Simulation summary

When Ga replacing Si near the interface of Si3N4 on the polar Al0.25Ga0.75N surfaces (within amorphous Si3N4, 1.9 Å from interface 1 (Al0.25Ga0.75N (0001), metal face, against Si3N4), 4 N neighbours at the site) is calculated with r²SCAN (remark: one site in one model; a metastable level in HSE06; includes a wider rearrangement of the stack; involves a charge at which the stack's own anions bond to each other; the defect moves or rebonds away from this site; the same calculation in HSE06 missed its lab check), the transition level above valence band of Al0.25Ga0.75N (+1/0) is 1.24 eV.